PBE gives β-WB in Cmcm (at 20 GPa) a density of states within about 0.2 eV of the Fermi level of 0.376 states/eV per atom and a mean Fermi velocity of 7.068 10⁵ m/s. PBE gives PtCu<sub>2</sub>Ti in F-43m a density of states within about 0.2 eV of the Fermi level of 0.867 states/eV per atom and a mean Fermi velocity of 3.342 10⁵ m/s. PBE+D3(BJ) gives TaPtSe<sub>2</sub>Te<sub>2</sub> in P2/m a density of states within about 0.2 eV of the Fermi level of 0.637 states/eV per atom. PBEsol gives Sn<sub>2</sub>CGe in R3m a density of states within about 0.2 eV of the Fermi level of 0.332 states/eV per atom and a mean Fermi velocity of 9.430 10⁵ m/s. LDA predicts that TaCuS2 in P63mc (+3% biaxial strain in the (0001) plane) (remark: doubtful) has a density of states within about 0.2 eV of the Fermi level of 0.046 states/eV per atom. PBEsol predicts that In<sub>3</sub>BAs<sub>4</sub> in R3m has a density of states within about 0.2 eV of the Fermi level of 0.059 states/eV per atom. LDA predicts that Co<sub>5</sub>Cu in P-62m (under uniaxial strain of +3.6% in the [1-100] direction) has a density of states within about 0.2 eV of the Fermi level of 0.854 states/eV per atom, a spin polarisation near the Fermi level of -60.72 % and a largest spin moment on one atom of 1.548 μB. PBEsol gives hafnium monosilicide (HfSi) in Cmmm (at the lattice parameters of TiSi) a density of states within about 0.2 eV of the Fermi level of 0.314 states/eV per atom. r2SCAN gives Bi<sub>2</sub>RuAlO<sub>6</sub> in P4/mmm a density of states within about 0.2 eV of the Fermi level of 0.213 states/eV per atom, a spin polarisation near the Fermi level of -62.20 % and a largest spin moment on one atom of 0.949 μB. LDA (VWN) predicts that TiCoNi<sub>2</sub>Al<sub>2</sub> in P3m1 has a density of states within about 0.2 eV of the Fermi level of 0.793 states/eV per atom. PBEsol gives InGaSe3 in R32 (remark: doubtful) a density of states within about 0.2 eV of the Fermi level of 0.037 states/eV per atom. r2SCAN predicts that RuNiGe2 in P4/mmm (+3.6% shear strain between [110] and [001]) has a density of states within about 0.2 eV of the Fermi level of 0.462 states/eV per atom, a mean Fermi velocity of 4.497 10⁵ m/s, an energy relative to the unstrained cell of 1.664 meV/atom and a shear stress of 1.188 GPa. PBE predicts that CoNi<sub>2</sub>Cu<sub>3</sub>Sn<sub>2</sub> in Pm (uniaxial ε_[100] = +3%, ε<sub>⊥</sub> = 0) has a density of states within about 0.2 eV of the Fermi level of 0.620 states/eV per atom. PBEsol gives ordered Si<sub>0.5</sub>Sn<sub>0.5</sub> in Amm2 a density of states within about 0.2 eV of the Fermi level of 0.400 states/eV per atom. Experiment gives CoFe (Pm-3m) an ordered moment of 3 μB (B2, for Fe, ordered alloy, approximate value, polarised neutron diffraction). PBEsol predicts that CoFe in Pm-3m has a density of states within about 0.2 eV of the Fermi level of 0.753 states/eV per atom, a mean Fermi velocity of 3.319 10⁵ m/s, a spin polarisation near the Fermi level of -64.69 %, a shear modulus (Hill average) of 99.13 GPa, a Young's modulus (Hill average) of 258.1 GPa and a largest spin moment on one atom of 2.682 μB. LDA gives ReSeTe in P-6m2 a density of states within about 0.2 eV of the Fermi level of 0.971 states/eV per atom and a largest spin moment on one atom of 0.000 μB. PBEsol predicts that TaPbSe2 in P-6m2 (-3% uniaxial strain along [11-20], other dimensions held) has a density of states within about 0.2 eV of the Fermi level of 0.405 states/eV per atom, a mean Fermi velocity of 5.063 10⁵ m/s and a uniaxial stress, positive in tension of -4.610 GPa. rev-vdW-DF2 predicts that PdRuCo<sub>8</sub> in P2/m (-3% isotropic strain within the (010) plane) has a density of states within about 0.2 eV of the Fermi level of 1.339 states/eV per atom, a spin polarisation near the Fermi level of -28.41 % and a largest spin moment on one atom of 1.611 μB. PBE gives Co<sub>2</sub>HfSi<sub>2</sub> in I4/mmm (under biaxial strain of -4.5% in the (001) plane, other dimensions fixed) a density of states within about 0.2 eV of the Fermi level of 0.411 states/eV per atom, an energy relative to the unstrained cell of 86.03 meV/atom and a mean in-plane stress, positive in tension of -25.17 GPa. PBEsol predicts that ordered NiGe<sub>0.5</sub>Si<sub>0.5</sub> in P2<sub>1</sub> (-1.2% isotropic strain within the (001) plane) has a density of states within about 0.2 eV of the Fermi level of 0.370 states/eV per atom, an energy relative to the unstrained cell of 1.595 meV/atom and a mean in-plane stress, positive in tension of -1.689 GPa. WC predicts that Tl2Zn3N2Te in P6/mmm has a density of states within about 0.2 eV of the Fermi level of 0.101 states/eV per atom. PBE gives CuAuO<sub>2</sub> in R-3m (remark: doubtful) a density of states within about 0.2 eV of the Fermi level of 0.796 states/eV per atom. r2SCAN+rVV10 predicts that Sc<sub>3</sub>RhC<sub>4</sub> in Immm has a density of states within about 0.2 eV of the Fermi level of 0.305 states/eV per atom. r2SCAN gives Zr<sub>2</sub>Ge<sub>2</sub>PI in P4mm (remark: doubtful) a density of states within about 0.2 eV of the Fermi level of 0.186 states/eV per atom. PBEsol gives Ba<sub>2</sub>CuTeSe<sub>6</sub> in I4/m a density of states within about 0.2 eV of the Fermi level of 0.242 states/eV per atom. PBEsol gives a 2D sheet of TiVSnS<sub>6</sub> (isotropic in-plane strain of +1%) a density of states within about 0.2 eV of the Fermi level of 0.421 states/eV per atom, a spin polarisation near the Fermi level of 31.58 %, a largest spin moment on one atom of 0.531 μB, an energy relative to the unstrained cell of 1.601 meV/atom and a mean in-plane stress, positive in tension of 0.688 N/m. PW91 predicts that ScPdZnAl in F-43m has a density of states within about 0.2 eV of the Fermi level of 0.427 states/eV per atom and a mean Fermi velocity of 5.429 10⁵ m/s. PBE gives Ag<sub>6</sub>GaBi in Pmm2 a density of states within about 0.2 eV of the Fermi level of 0.303 states/eV per atom. PBE predicts that Pt<sub>3</sub>PdGeSi<sub>3</sub> in Pm (uniaxial ε_[010] = -3.6%, ε<sub>⊥</sub> = 0) has a density of states within about 0.2 eV of the Fermi level of 0.241 states/eV per atom. LDA gives Ge<sub>3</sub>Sn<sub>2</sub>C<sub>3</sub> in P3m1 a density of states within about 0.2 eV of the Fermi level of 0.314 states/eV per atom. LAK predicts that elemental bismuth (Bi) in Im-3m has a density of states within about 0.2 eV of the Fermi level of 0.610 states/eV per atom and a mean Fermi velocity of 14.25 10⁵ m/s. PW91 gives Pt2CuIn in P4/mmm (-1% uniaxial strain along [100]) a density of states within about 0.2 eV of the Fermi level of 0.273 states/eV per atom.